compound & system & theory & remark & Bader charge of Al (ground state) [e] & Bader charge of Al (with the core hole, counting its charge) [e] \\
\hline
clean a-Al$_2$O$_3$ slab & surface Al atom (bonded to 5 O; 2.4 Å below the adsorbate-free surface's top heavy atom) beside intact adsorbed AlCl3, surface coverage 0.90 nm⁻² & r2SCAN on r2SCAN+rVV10 geometries & one small patch, and a learned potential made the glass; partly dissociated, with a bond stretched by over 18%; a bond of the surface opens & 2.50 & 2.94 \\